We ran r2SCAN shifted to the HSE06 gap on SnO2 (space group I4/m) and found that its direct absorption onset at α = 1 μm⁻¹ is 4.38 eV, its computed offset of the absorption onset above the band gap is 0.71 eV, its direct absorption onset at α = 10 μm⁻¹ is 5.03 eV, its absorption coefficient at 589 nm from direct transitions is 0.00 per μm and its ideal solar cell efficiency η (thickness L = 0.5 μm, direct absorption) is 0.0 %.

When Ca2(BO3)(OH)·H2O (space group P1) is calculated with r2SCAN shifted to the HSE06 gap, the direct absorption onset at α = 1 μm⁻¹ is 6.76 eV, the computed offset of the absorption onset above the band gap is 0.80 eV, the direct absorption onset at α = 10 μm⁻¹ is 7.66 eV, the absorption coefficient at 589 nm from direct transitions is 0.00 per μm and the ideal solar cell efficiency η (thickness L = 0.5 μm, direct absorption) is 0.0 %.

When SrPb2SnCl8 (space group Pmmm) is calculated with r2SCAN shifted to the HSE06 gap+SOC, the direct absorption onset at α = 1 μm⁻¹ is 4.21 eV, the computed offset of the absorption onset above the band gap is 0.78 eV, the direct absorption onset at α = 10 μm⁻¹ is 4.56 eV, the absorption coefficient at 589 nm from direct transitions is 0.00 per μm and the ideal solar cell efficiency η (thickness L = 0.5 μm, direct absorption) is 0.1 %.

We ran r2SCAN+rVV10 shifted to the HSE06 gap on C8H12MnN10O2 (space group Cc) and found that its direct absorption onset at α = 1 μm⁻¹ is 4.47 eV, its computed offset of the absorption onset above the band gap is 0.01 eV, its direct absorption onset at α = 10 μm⁻¹ is 5.99 eV, its absorption coefficient at 589 nm from direct transitions is 0.00 per μm and its ideal solar cell efficiency η (thickness L = 0.5 μm, direct absorption) is 0.0 %.

We ran r2SCAN shifted to the HSE06 gap+SOC on TlBi(SO4)2 (space group R-3) and found that its direct absorption onset at α = 1 μm⁻¹ is 4.39 eV, its computed offset of the absorption onset above the band gap is 0.00 eV, its direct absorption onset at α = 10 μm⁻¹ is 4.52 eV, its absorption coefficient at 589 nm from direct transitions is 0.00 per μm and its ideal solar cell efficiency η (thickness L = 0.5 μm, direct absorption) is 0.0 %.

When BaGeTeO6 (space group P-6c2) is calculated with r2SCAN shifted to the HSE06 gap, the direct absorption onset at α = 1 μm⁻¹ is 5.61 eV, the computed offset of the absorption onset above the band gap is 0.66 eV, the direct absorption onset at α = 10 μm⁻¹ is 5.90 eV, the absorption coefficient at 589 nm from direct transitions is 0.00 per μm and the ideal solar cell efficiency η (thickness L = 0.5 μm, direct absorption) is 0.0 %.

We ran r2SCAN+rVV10 shifted to the HSE06 gap on NaTlSr2Br6 (space group R3) and found that its direct absorption onset at α = 1 μm⁻¹ is 4.91 eV, its computed offset of the absorption onset above the band gap is 0.03 eV, its direct absorption onset at α = 10 μm⁻¹ is 5.35 eV, its absorption coefficient at 589 nm from direct transitions is 0.00 per μm and its ideal solar cell efficiency η (thickness L = 0.5 μm, direct absorption) is 0.0 %.

We ran r2SCAN+U shifted to the HSE06 gap on Ca2Co(BO3)2 (space group C2/m) and found that its direct absorption onset at α = 1 μm⁻¹ is 5.11 eV, its computed offset of the absorption onset above the band gap is 0.33 eV, its direct absorption onset at α = 10 μm⁻¹ is 6.36 eV, its absorption coefficient at 589 nm from direct transitions is 0.00 per μm and its ideal solar cell efficiency η (thickness L = 0.5 μm, direct absorption) is 0.0 %.

When BeCoI4 (space group I-4) is calculated with r2SCAN+U+rVV10 shifted to the HSE06 gap, the direct absorption onset at α = 1 μm⁻¹ is 3.16 eV, the computed offset of the absorption onset above the band gap is 0.13 eV, the direct absorption onset at α = 10 μm⁻¹ is 3.27 eV, the absorption coefficient at 589 nm from direct transitions is 0.00 per μm and the ideal solar cell efficiency η (thickness L = 0.5 μm, direct absorption) is 3.0 %.

We ran r2SCAN shifted to the HSE06 gap+SOC on LiPbBrF2 (space group Cmcm) and found that its direct absorption onset at α = 1 μm⁻¹ is 4.52 eV, its computed offset of the absorption onset above the band gap is 0.29 eV, its direct absorption onset at α = 10 μm⁻¹ is 4.61 eV, its absorption coefficient at 589 nm from direct transitions is 0.00 per μm and its ideal solar cell efficiency η (thickness L = 0.5 μm, direct absorption) is 0.0 %.

When AmClF2 (space group Cmcm) is calculated with r2SCAN shifted to the HSE06 gap, the direct absorption onset at α = 1 μm⁻¹ is 3.33 eV, the computed offset of the absorption onset above the band gap is 0.16 eV, the direct absorption onset at α = 10 μm⁻¹ is 7.87 eV, the absorption coefficient at 589 nm from direct transitions is 0.00 per μm and the ideal solar cell efficiency η (thickness L = 0.5 μm, direct absorption) is 1.9 %.

We ran r2SCAN shifted to the HSE06 gap on AgRhF4 (space group C2/c) and found that its direct absorption onset at α = 1 μm⁻¹ is 3.45 eV, its computed offset of the absorption onset above the band gap is 0.21 eV, its direct absorption onset at α = 10 μm⁻¹ is 3.79 eV, its absorption coefficient at 589 nm from direct transitions is 0.00 per μm and its ideal solar cell efficiency η (thickness L = 0.5 μm, direct absorption) is 1.4 %.